First-principles data

According to PBE, an antimony-on-sulfur substitution (Sb_S) in a sheet of B6 C3 S2 Se1 (1-in-6 replacement) (remark: doubtful: the moment doesn't fit the electron count, so bands are partly filled on this k-mesh) has a total magnetic moment per cell of 0.555 μ_B and a highest spin moment of any atom of 0.086 μ_B.
At the PBEsol level, a selenium-on-fluorine substitution (Se_F) in calcium fluoride (CaF2) (space group Fm-3m) (1-in-16 replacement) shows a total magnetic moment per cell of 1 μ_B and a highest spin moment of any atom of 0.483 μ_B.
According to PBEsol, a calcium-on-scandium substitution (Ca_Sc) (site 2 of 2) in Al1 Ga1 O6 Sc2 (space group R3) (1-in-8 replacement) has a total magnetic moment per cell of 0.999 μ_B and a highest spin moment of any atom of 0.085 μ_B.
According to PBE, a gallium-on-silicon substitution (Ga_Si) (site 2 of 2) in Mg1 O6 Si2 Zn1 (space group R3) (7.14% Ga-doped) has a total magnetic moment per cell of 0.999 μ_B and a highest spin moment of any atom of 0.066 μ_B.
At the optB88-vdW level, a nitrogen-on-oxygen substitution (N_O) in cubic perovskite strontium zirconate (8.33% N-doped) shows a total magnetic moment per cell of 1 μ_B and a highest spin moment of any atom of 0.393 μ_B.
According to PBEsol, a fluorine-on-oxygen substitution (F_O) (site 1 of 2) in sodium peroxide (NaO) (space group P31m) (1-in-18 replacement) has a total magnetic moment per cell of 0.951 μ_B and a highest spin moment of any atom of 0.209 μ_B.
According to vdW-DF2, a neutral Mo vacancy in a sheet of MoSe2 (under -1% of biaxial strain in its plane, 36-atom cell) (remark: doubtful: the moment doesn't fit the electron count, so bands are partly filled on this k-mesh) has a total magnetic moment per cell of 1.61 μ_B and a highest spin moment of any atom of 0.123 μ_B.
According to HSE06+D3(BJ), an aluminum-on-germanium substitution (Al_Ge) (site 1 of 2) in Ge2 N8 Si2 Sn1 Zr1 (space group Pm) (1-in-6 replacement) (remark: doubtful) has a total magnetic moment per cell of 1 μ_B.
According to PBEsol, a cadmium-on-aluminum substitution (Cd_Al) in Al1 In1 O3 (space group R32) (25% Cd-doped) has a total magnetic moment per cell of 1.001 μ_B and a highest spin moment of any atom of 0.085 μ_B.
At the r²SCAN+D3(BJ) level, a neutral Li-on-Ta antisite in ferroelectric LiTaO3 (space group R3c) (40-atom cell) shows a total magnetic moment per cell of 4 μ_B and a highest spin moment of any atom of 0.884 μ_B.
At the PBE level, Ga substituting for Si in GeSiO4 (space group I-4) (under +2.25% of biaxial strain in the (001) plane, 1 in 4) shows a total magnetic moment per cell of 1 μ_B and a highest spin moment of any atom of 0.170 μ_B.
According to PBEsol, a neutral gallium monovacancy (V_Ga) (site 1 of 2) in Al1 Ga1 In1 N3 (space group P3m1) (supercell of 36 atoms) (remark: doubtful: the moment doesn't fit the electron count, so bands are partly filled on this k-mesh) has a total magnetic moment per cell of 2.169 μ_B and a highest spin moment of any atom of 0.386 μ_B.
According to PBE, a copper-on-manganese substitution (Cu_Mn) in β-manganese pyrovanadate (1-in-6 replacement) (remark: not the ground state) has a total magnetic moment per cell of 24 μ_B and a highest spin moment of any atom of 3.682 μ_B.
At the LDA level, a neutral fluorine monovacancy (V_F) in chromium(III) fluoride (CrF3) (space group R-3c) (supercell of 32 atoms) shows a total magnetic moment per cell of 25 μ_B and a highest spin moment of any atom of 3.445 μ_B.
At the mBJ level, a phosphorus-on-oxygen substitution (P_O) (site 2 of 2) in Hf1 O8 Si2 Ti1 (space group I-4m2) (1-in-24 replacement) shows a total magnetic moment per cell of 1 μ_B and a highest spin moment of any atom of 0.473 μ_B.
At the PBEsol level, a bismuth-on-sulfur substitution (Bi_S) in rocksalt calcium sulfide (6.25% Bi-doped) shows a total magnetic moment per cell of 1 μ_B and a highest spin moment of any atom of 0.281 μ_B.
At the PBE level, neutral antisite aluminum on the sulfur sublattice (Al_S) (next to 1 Al and 3 Ga) in Al1 Ga1 S3 (space group P-1) (supercell of 30 atoms) (remark: doubtful) shows a total magnetic moment per cell of 0.333 μ_B and a highest spin moment of any atom of 0.056 μ_B.
According to HSE06, N substituting for C (site 3 of 5) in PbSi4C5 (space group R3m) (1 in 15) (remark: doubtful) has a total magnetic moment per cell of 1 μ_B.
According to PBE, a titanium-on-tantalum substitution (Ti_Ta) in Li2 Nb1 O6 Ta1 (space group R3) (1-in-4 replacement) has a total magnetic moment per cell of 0.999 μ_B and a highest spin moment of any atom of 0.145 μ_B.
At the LDA level, a neutral aluminum monovacancy (V_Al) (site 1 of 3) in Al3 Ga3 P1 Sb5 (space group P3m1) (supercell of 36 atoms) (remark: doubtful) shows a total magnetic moment per cell of 0.218 μ_B and a highest spin moment of any atom of 0.014 μ_B.
At the PBEsol level, an aluminum-on-germanium substitution (Al_Ge) in Cd2 Ge1 O6 Sn1 (space group R3) (1-in-4 replacement) (remark: doubtful) shows a total magnetic moment per cell of 0.449 μ_B and a highest spin moment of any atom of 0.027 μ_B.
At the optB88-vdW level, a neutral nitrogen monovacancy (V_N) in zincblende aluminum nitride (supercell of 54 atoms) shows a total magnetic moment per cell of 0.997 μ_B and a highest spin moment of any atom of 0.029 μ_B.
According to PBE, a nitrogen-on-oxygen substitution (N_O) (next to 1 Ta) in barium iron tantalate (Ba2FeTaO6) (space group P4/mmm) (8.33% N-doped) has a total magnetic moment per cell of 8.452 μ_B and a highest spin moment of any atom of 3.443 μ_B.
According to LDA, a neutral zirconium monovacancy (V_Zr) in t-zirconia (supercell of 24 atoms) (remark: doubtful) has a total magnetic moment per cell of 4 μ_B.
At the PBE level, a neutral Se vacancy in a sheet of HfSSe (36-atom cell) (remark: doubtful) shows a total magnetic moment per cell of 0.484 μ_B and a highest spin moment of any atom of 0.039 μ_B.
At the r²SCANh level, Se substituting for As (site 1 of 2) in Al3P2As (space group P1) (1 in 4) (remark: doubtful) shows a total magnetic moment per cell of 0.000 μ_B and a highest spin moment of any atom of 0.000 μ_B.
At the RPBE level, a neutral Ti vacancy in rutile TiO2 (space group P42/mnm) (48-atom cell) shows a total magnetic moment per cell of 2.028 μ_B and a highest spin moment of any atom of 0.790 μ_B.
According to PBEsol, a titanium-on-bismuth substitution (Ti_Bi) in Al1 Bi1 Fe2 O6 (space group R3) (1-in-4 replacement) (remark: doubtful) has a total magnetic moment per cell of 0.381 μ_B and a highest spin moment of any atom of 3.631 μ_B.
According to PBEsol, a neutral aluminum monovacancy (v_Al) in Al1 C2 V1 (space group P6_3mc) (supercell of 32 atoms) (remark: doubtful: the moment doesn't fit the electron count, so bands are partly filled on this k-mesh) has a total magnetic moment per cell of 1.999 μ_B and a highest spin moment of any atom of 0.194 μ_B.
According to r2SCAN, an antimony-on-tellurium substitution (Sb_Te) (site 4 of 5) in Mo2 S1 Se2 Te5 W2 (space group Cm) (1-in-10 replacement) (remark: doubtful: the moment doesn't fit the electron count, so bands are partly filled on this k-mesh) has a total magnetic moment per cell of 0.874 μ_B and a highest spin moment of any atom of 0.114 μ_B.
At the PBEsol level, an arsenic-on-tellurium substitution (As_Te) (site 1 of 4) in Mo1 Te8 W3 (space group P-6m2) (12.5% As-doped) (remark: doubtful: the cells may differ in a second way, such as a distortion that only some of them made, so their differences needn't come from the stated change) shows a total magnetic moment per cell of 0.000 μ_B and a highest spin moment of any atom of 0.000 μ_B.
According to PBEsol, an antimony-on-tellurium substitution (Sb_Te) (next to 4 Mg) in Cd1 Hg1 Mg1 Te3 (space group P3m1) (1-in-24 replacement) (remark: doubtful: the moment doesn't fit the electron count, so bands are partly filled on this k-mesh) has a total magnetic moment per cell of 0.556 μ_B and a highest spin moment of any atom of 0.117 μ_B.